First-principles data

Crystal, Space group, Case, Functional, Remark, Result
amorphous Si3N4 with 4.3 NH2 and 4.3 NH per nm², -, "reaction N-H* + MoO2Cl2 → N-MoO2Cl* + HCl at a full inhibitor layer of 1,2-ethanedithiol (bound by ethanedithiol + NH2* → C2H5S2* + NH3; 3.4 per nm²), less one molecule per cell,, 1.16 nm² cell, gas at 10 Pa", transition-state theory on rev-vdW-DF2//r²SCAN+rVV10, not checked against measurements; an unconfirmed saddle; its edge-sharing tetrahedra may be unusually reactive; one patch of a glass that a learned potential made; the reference layer relaxed to a lower form; the slab has a lower form; with estimated vibrations, "log₁₀ of the net reaction rate per surface site (s⁻¹) at 250 °C, side reactions ignored -4.4; log₁₀ of the net reaction rate per surface site (s⁻¹) at 400 °C, side reactions ignored -3.8; log₁₀ of the net reaction rate per surface site (s⁻¹) at 550 °C, side reactions ignored -3.4"
the reaction Hf(N(CH3)2)2(NH2)* + H* → Hf(N(CH3)2)(NH2)* + HN(CH3)2* on Hf/N-terminated HfN(100), -, -, optB88-vdW//rev-vdW-DF2, this method puts whole depositions too far uphill; the program warned about an electronic state, ΔE_rxn (species adsorbed separately) 0.74 eV
"Ir(111), with a quarter layer of O in fcc hollows (2×2)", -, "C atom (in C14H17Ru; bonded to H, 2 C and Ru; one of 8 alike) of the adsorbed product of the step Ru(EtCp)2 → C14H17Ru* + H* (Ru(EtCp)2 dissociates at a C-H bond of an ethyl's CH3), coverage 0.98 per nm²", r²SCAN+rVV10, the product may have lower forms, bond length d(C-H) 1.08 angstrom; C–C bond length 1.43 angstrom; bond length d(C-Ru) 2.18 angstrom; height above the topmost non-hydrogen atom of the adsorbate-free surface 4.1 angstrom
polar orthorhombic (Pca21) Hf0.25Zr0.75O2 with Sc on 6.25% of the cation sites and compensating vacancies on 1.56% of the O sites, -, "stress-free, one quasi-random Zr23Hf7Sc2O63 cell, single domain, axis 1 the long one and 3 along the polarization as counted from fluorite", DFT-PBEsol, not checked against measurements, "d33 piezoelectric coefficient -2.0 pm/V; d31 piezoelectric coefficient -1.9 pm/V; d32 piezoelectric coefficient -2.8 pm/V; d15 piezoelectric coefficient -2.6 pm/V; d24 piezoelectric coefficient 9.3 pm/V; d33,f piezo coefficient of a clamped thin film (c-axis direction) -3.53 pm/V"
SiI* + H* → HI* + Si* on the mixed cobalt–silicon-terminated (100) surface of CoSi, -, -, harmonic transition-state theory on rev-vdW-DF2, this method missed its lab check on barriers; the saddle is mainly another motion than the bond's breaking, "log10(kf/s⁻¹) at 200 °C, per site at unit coverages 1.0; log10(kf/s⁻¹) at 300 °C, per site at unit coverages 3.3; log10(kf/s⁻¹) at 400 °C, per site at unit coverages 4.8; log10 kb (s⁻¹ per site, unit coverages) at 300 °C 13.1"
gas-phase reaction TaCl4(acac) → TaCl3(acac) + Cl, -, acac: acetylacetonato, ωB97M-V//PBE0-D3(BJ), -, "bond dissociation enthalpy, ΔH_298 377.0 kJ/mol; Gibbs free energy change of the reaction at 298 K and 1 bar 336 kJ/mol; Gibbs free energy change of the reaction at 500 K and 1 bar 306 kJ/mol; Gibbs free energy change of the reaction at 700 K and 1 bar 277 kJ/mol"
"ZrO₂, tetragonal, S.G. P42/nmc, cation sites 3.12% Sc and 3.12% Nb", -, "fully relaxed, single Zr₃₀ScNbO₆₄ SQS", r²SCAN+rVV10, this method missed its lab check, ΔE vs. Pca2_1 25.7 meV per formula unit
gas-phase dissociative electron attachment e⁻ + SiMe(NH2) → SiMe + NH2⁻, -, -, B2GP-PLYP-D3(BJ)//ωB97X-D3(BJ), not checked against measurements, thermochemical threshold at 0 K 3.82 eV
Er-substituted anatase TiO₂ with 2 Er on the Ti sublattice and 1 vacancy on the O sublattice per 16 f.u., -, "most stable of the configurations tested, unstressed, P1 space group", r²SCAN+rVV10, not checked against measurements; the anatase cell is probably only metastable, effective coordination number of Ti 5.6; largest titanium shift from the ideal position 0.35 angstrom; largest oxygen shift from the ideal position 0.54 angstrom
encounter complex of Al(CH₃)₂Cl and SiCl₂ preceding the gas-phase insertion that yields Al(SiCl₂CH₃)(CH₃)Cl, -, S = 0, PBE0-D3(BJ)//ωB97X-D3(BJ), not checked against measurements, ΔH(298 K) relative to separated reactants -91.0 kJ/mol
lead zirconate titanate 50/50, R3m, Ru interstitial (Ruᵢ), DFT (r2SCAN), this charge state isn't settled, Bader charge of the Ru atom in charge state +6 1.56 e; Bader charge of the Ru atom in charge state +5 1.58 e; Bader charge of the Ru atom in charge state +4 1.36 e; Bader charge of the Ru atom in charge state +2 0.74 e; Bader charge of the Ru atom in charge state +1 0.58 e; Bader charge of the Ru atom in charge state 0 0.39 e
layered hexagonal (held flat) Zn0.67Mg0.33O with Sr on 8.33% of the cation sites, -, "stress-free, one quasi-random Zn28Mg16Sr4O48 cell", r²SCAN+rVV10, -, effective coordination number of Zn 4.5; average bond distance of Zn to its bonded neighbors 2.042 angstrom; effective coordination number of Mg 4.6; average bond distance of Mg to its bonded neighbors 2.040 angstrom; effective coordination number of Sr 4.9; average bond distance of Sr to its bonded neighbors 2.327 angstrom
AlCl₃ adsorbate on Si(111) with a complete Si–OH termination layer, -, "intact molecule, surface coverage 0.87 nm^-2", r²SCAN+rVV10, an idealized termination, vacuum level shift upon adsorption 1.05 eV
amorphous SiO₂ with 4.1 OH/nm², -, "reaction O-H* + BCl3 → O-BCl2* + HCl, 1.45 nm² periodic slab, gas held at 10 Pa", transition-state theory on r²SCAN+rVV10, this method missed its lab check on sticking probabilities; one patch of a glass that a learned potential made; the slab has a lower form, "log₁₀ of the net reaction rate per surface site (s⁻¹) at 150 °C, side reactions ignored 4.4; log₁₀ of the net reaction rate per surface site (s⁻¹) at 250 °C, side reactions ignored 4.3; log₁₀ of the net reaction rate per surface site (s⁻¹) at 350 °C, side reactions ignored 4.0; log₁₀ of the net reaction rate per surface site (s⁻¹) at 450 °C, side reactions ignored 3.6"
wurtzite-type GaN(0001) capacitor with Nb-terminated NbN(111) electrodes at zero bias, -, "8 cation planes thick, rock-salt NbN strained to fit the film, single domain, at the interface that the polarization points toward", r²SCAN+rVV10, not checked against measurements; an interface reacted; the film reconstructed here, interplanar distance from the film's interfacial cation layer to the nearest electrode plane 3.00 angstrom; buckling Δz of the first electrode plane 0.00 angstrom; Bader charge per unit area of the electrode half nearer the interface 12.72 e/nm²; average net charge on the film's outermost nitrogen atoms from Bader analysis -1.59 e; maximum height of the film's N atoms above its outermost cation plane 1.89 angstrom
wurtzite AlN doped with 33.3% In on the cation sites, -, "(0001) monodomain film, in-plane biaxial strain -3%, a single quasi-random Al₃₂In₁₆N₄₈ configuration", DFT (LDA), not checked against measurements, stiffness coefficient C11 362 GPa; stiffness coefficient C12 168 GPa; stiffness coefficient C13 118 GPa; stiffness coefficient C33 403 GPa; stiffness coefficient C44 75 GPa
formation of AlH(CH₂)(CH₃) and H₂ from AlH(CH₃)₂ and a free H atom via gas-phase abstraction, -, -, PW6B95-D3(BJ)//ωB97X-D3(BJ), the same calculation in ωB97M-V missed its lab check on activation energies, enthalpy barrier at 298 K with respect to the free reactants on the doublet potential energy surface 20.1 kJ/mol
amorphous In-Ga-Zn oxide (In:Ga:Zn = 1:3:2), -, "Zn atom (bonded to 4 O at 1.90 to 2.00 Å), defect-free, quenched sample 3", LAK on r²SCAN geometries, such values missed their lab check; a learned potential made the glass, ⁶⁷Zn quadrupole coupling constant (C_Q) 19.0 MHz
reaction Ru(PhEt)* + O* → Ru(cyclo[C(CHCH3)CHCHCHCHCH])* + OH* on Ru(0001), -, PhEt: ethylbenzene, harmonic transition-state theory on r²SCAN+rVV10//rev-vdW-DF2, "the same calculation in rev-vdW-DF2 missed its lab check on barriers; the barrier may be too low, as DFT didn't follow the whole path", "log10(kf/s⁻¹) at 200 °C, per site at unit coverages -2.3; log10(kf/s⁻¹) at 300 °C, per site at unit coverages 0.4; log10(kf/s⁻¹) at 400 °C, per site at unit coverages 2.2; log10 kb (s⁻¹ per site, unit coverages) at 300 °C 0.6"
180° wall with an (110) wall plane in the polar o-phase (Pca2_1) of Zr₀.₇₅Hf₀.₂₅O₂, -, "a twin that exchanges a and b, by the operation (b,-a,-c), cations ordered with one Hf in each 12-atom cell", LDA on r²SCAN+rVV10 geometries, not checked against measurements; the cell's two walls differ, "domain wall energy 528.1 mJ/m²; DW motion barrier for a uniform one-step displacement of the whole wall, O confined to its cation tetrahedron 42.4 mJ/m²"
isolated neutral He–W atom pair, -, "different orbitals for different spins, lowest state found", scalar-relativistic ωB97M-V, unlike r2SCAN's, Nα − Nβ at R = 0.6 Å 0.00; Nα − Nβ at R = 0.7 Å 0.00; Nα − Nβ at R = 0.8 Å 0.00; Nα − Nβ at R = 0.9 Å 0.00; Nα − Nβ at R = 1.6 Å 4; Nα − Nβ at R = 1.8 Å 4
wet-etch step in which aqueous HF₂⁻ breaks the Ge-Si bond of Ge(OSiH₃)₂(SiH₃)-SiH₃ (cluster model for SiGe with native oxide on top), -, "3 additional explicit H₂O, etchant at 1 mol L⁻¹, associative reaction path", LC-ωPBE-D3(BJ)/SMD//B3LYP-D4, "this method missed its lab check; no saddle was found, so a constrained structure stands in for it", "first transition-state free energy referenced to the reactants at infinite separation (germanium–fluorine bond formation, 25 °C) 43.6 kJ/mol; ΔG(isolated reactants → transition state 2) for cleavage of the Ge–Si bond at 25 °C 159.3 kJ/mol; ΔG‡(TS3) relative to separated reactants (Ge–F formation + 2 H transfers, 25 °C) 157.4 kJ/mol"
electron-impact dissociative attachment of CdF₂ gas forming CdF and F⁻, -, -, CCSD(T)//ωB97X-D3(BJ), not checked against measurements, thermochemical threshold at 0 K 1.09 eV
the gas-phase reaction Si2H6 → SiH4 + SiH2, -, -, optB88-vdW//PBE0-D3(BJ), the same calculation in ωB97M-V missed its lab check, enthalpy change for the reaction at 298 K 221.3 kJ/mol
gas-phase dissociative electron attachment e⁻ + HfCl3(OEt) → HfCl2(OEt)⁻ + Cl, -, -, B2GP-PLYP-D3(BJ)//ωB97X-D3(BJ), not checked against measurements, thermochemical threshold at 0 K 4.39 eV
bare Mo(110) surface, -, "bis(diethylamino)silane adsorbed on a full inhibitor layer of aniline (bound by aniline → C6H6N* + ½ H2; 2.6 per nm²), less one molecule per cell,, 1.54 nm² periodic slab model", rev-vdW-DF2//r²SCAN+rVV10, not checked against measurements, E_ads of the molecule (negative = bound) -2.57 eV
the reaction SiICH3* → SiCH3* + I* on Si-terminated NbSi2(10-12), -, -, optB88-vdW//rev-vdW-DF2, not checked against measurements, ΔE_rxn (species adsorbed separately) -0.93 eV
aq. reaction producing SiH₃(NH₂) + SiF₃(OH) from SiF₃(NHSiH₃) + H₂O, -, "1 M undissociated species in pure water, implicit solvent only", LC-ωPBE-D3(BJ)/SMD//B3LYP-D4, checked against only a few measurements, ΔrG(25 °C) -26.5 kJ/mol
gas-phase reaction Ti(SiH3)(NMe2)3 → Ti(NMe2)3 + SiH3, -, -, ωB97M-V//PBE0-D3(BJ), not checked against measurements, "bond dissociation enthalpy, ΔH_298 235.1 kJ/mol; Gibbs free energy change of the reaction at 298 K and 1 bar 186 kJ/mol; Gibbs free energy change of the reaction at 500 K and 1 bar 152 kJ/mol; Gibbs free energy change of the reaction at 700 K and 1 bar 118 kJ/mol"
gas-phase reaction ZnCp2 + H2O → ZnCp(OH) + CpH, -, -, r²SCAN-D4//PBE0-D3(BJ), not checked against measurements, ΔH(298 K) of reaction 15.9 kJ/mol
isolated neutral K–La atom pair, -, "lowest electronic state found, classical scattering, repulsive part of the potential, vs. center-of-mass energy", scalar-relativistic MP2, "not checked against measurements; less sure, as one determinant describes the pair poorly", cross section for momentum transfer at an energy of 3000 eV 0.725 Å²
"Al-doped Si (Fd-3m, 2.3×10²⁰ cm⁻³, 0.463 at.% substitutional Al)", -, "without spin-orbit coupling, periodic arrangement of neutral dopant atoms, undoped bulk r2SCAN cell dimensions", DFT (r2SCAN), not checked against measurements, Fermi energy measured down from the top of the valence band in the dopant-free host with as many holes and a uniform neutralizing background 0.118 eV